Simulation summary

Within PET-MAD-S 1.6 (machine-learned potential), CsBiF4 (space group C2) is found to have a minimum optical phonon frequency ω_min at the Γ point (imaginary modes negative) of 40.03 cm⁻¹.
Within r²SCAN, InSe (space group I4/mmm) is found to have a mean atomic volume of 25.1 Å³/atom.